- Sn3CGe2 (P3m1, #156): PBE lowest zone-centre optic mode frequency (negative when imaginary) 40.73 cm^-1
- Ag5CuSn2 (Immm, #71): PBE lowest zone-centre optic mode frequency (negative when imaginary) 36.70 cm^-1
- cobalt dichloride (CoCl2), two-dimensional (2D) nanosheet, ε_xx = +1.5%, other strain components zero, x ∥ shortest lattice vector: PW91 lowest zone-centre optic mode frequency (negative when imaginary) 151.7 cm^-1
- ordered Cd0.5Zn0.5Te (R3m, #160), -2.25% biaxial strain parallel to (0001): bond-order (force field) lowest zone-centre optic mode frequency (negative when imaginary) 61.06 cm^-1